Calculations on a Zr_Al center in ruthenium monoaluminide (space group Pm-3m, no. 221) with optB86b-vdW on r²SCAN geometries (remark: not checked against measurements) yield a dissolution energy of Zr with elemental bulk Zr and Al as reference states of -0.08 eV.